Crystal, Space group, System, Theory, Result
intermetallic ScAuAg, "P4/mmm, tetragonal", -, DFT (r2SCAN), DOS within ~0.2 eV of E_F 0.372 states/eV per atom; shear modulus (VRH average) 43.75 GPa; polycrystalline Young's modulus (Hill) 116.5 GPa; second-order elastic constant C11 137.6 GPa; second-order elastic constant C12 110.2 GPa; second-order elastic constant C13 85.19 GPa
intermetallic Fe5Pb, "P-3m1, trigonal", -, AM05, DOS within ~0.2 eV of E_F 0.695 states/eV per atom; electron spin polarization in an energy window around E_F -31.86 %; maximum atom-resolved spin moment 2.569 μB
intermetallic Zr2CrRh, "Cmmm, orthorhombic", -, BEEF-vdW, DOS within ~0.2 eV of E_F 0.911 states/eV per atom; electron spin polarization in an energy window around E_F -58.74 %; maximum atom-resolved spin moment 1.143 μB
Al3As2Sb, "Immm, orthorhombic", -, SCAN+rVV10, DOS within ~0.2 eV of E_F 0.305 states/eV per atom
W3N (tungsten nitride), "P6322, hexagonal", P = 6 GPa, DFT (r2SCAN), DOS within ~0.2 eV of E_F 0.476 states/eV per atom
Nb3V, Cmcm, -2% uniaxial strain along [001], BEEF-vdW, DOS within ~0.2 eV of E_F 1.585 states/eV per atom; E_strained − E_unstrained 3.713 meV atom⁻¹; σ_uniaxial (tensile > 0) -3.010 GPa
intermetallic TaV2, "Fd-3m, cubic", in the unit cell of TaMo2, DFT (r2SCAN), DOS within ~0.2 eV of E_F 1.976 states/eV per atom
VTe3, Cmcm, at 1 GPa, SG4, DOS within ~0.2 eV of E_F 0.514 states/eV per atom